When Ga_Zn (site 2 of 2) in MgRh4Zn2Ge (space group P4/mmm, No. 123) (substitution level 1/8) is calculated with r2SCAN meta-GGA, the substitution energy is -0.72 eV.
We ran r2SCAN meta-GGA on In_Zn in Rb4CdZnSn2 (space group C2/m, No. 12) (substitution level 1/4) and found that its substitution energy is 0.00 eV.
We ran SCAN+rVV10 on Cr_Mo in wolframite-type magnesium molybdate (substitution level 1/4) (remark: doubtful: it includes the strain energy of another functional's geometry) and found that its substitution energy is 2.95 eV.
We ran GGA-PBEsol on Ti substituting for Zr (site 1 of 2) in Zr3Ta4C7 (space group C2/m) (1 in 9) and found that its substitution energy is 0.28 eV.
We ran HSE06 hybrid DFT on Ir_Pt (next to 4 Ge, 3 Pd and 3 Pt) in PdPt2NiGe2 (space group P3m1, No. 156) (substitution level 1/12) and found that its substitution energy is 0.50 eV.
We ran r2SCAN meta-GGA on Mg substituting for Al (site 3 of 3) in Ga5Al3N6P2 (space group Cm) (1 in 6) and found that its substitution energy is 1.04 eV.
We ran HSE06 hybrid DFT on N_C (site 2 of 2) in β-niobium subcarbide (substitution level 1/9) and found that its substitution energy is -1.37 eV.
We ran r2SCAN meta-GGA on Cd substituting for Ga (site 1 of 3) in Mg2PdGa8 (space group Cmmm) (1 in 24) and found that its substitution energy is 0.06 eV.
We ran r2SCAN+SOC on Mo_Pt in A15 Nb3Pt (space group Pm-3n, No. 223) (substitution level 1/8) and found that its substitution energy is 1.20 eV.
We ran HSE06 hybrid DFT on Cl_S in Ti7As2S2 (space group Imm2, No. 44) (substitution level 1/6) and found that its substitution energy is 2.58 eV.
We ran vdW-DF on Si_As in La2Ir4AsP3 (space group P-4m2, No. 115) (substitution level 1/4) (remark: doubtful: it includes the strain energy of another functional's geometry) and found that its substitution energy is -1.04 eV.
We ran r2SCAN meta-GGA on As substituting for Sb in ZnSiSb2 (space group I-42d) (1 in 32) and found that its substitution energy is -0.32 eV.
When Sb_Te (site 3 of 3) in Cd4ZnSe2Te3 (space group C2, No. 5) (substitution level 1/9) is calculated with DFT-LDA (remark: doubtful: it includes the strain energy of another functional's geometry), the substitution energy is 1.57 eV.
When Nb_Mo in V3Mo (space group Fm-3m, No. 225) (substitution level 1/8) is calculated with GGA-PBEsol, the substitution energy is 0.54 eV.
We ran GGA-PBEsol on Pr substituting for Ce in CsCeCuS3 (space group Cmcm) (1 in 6) and found that its substitution energy is 0.20 eV.
We ran GGA-PBEsol on Zr substituting for Hf (site 2 of 2) in Hf4GaSnN2 (space group P-6m2) (1 in 16) and found that its substitution energy is -0.15 eV.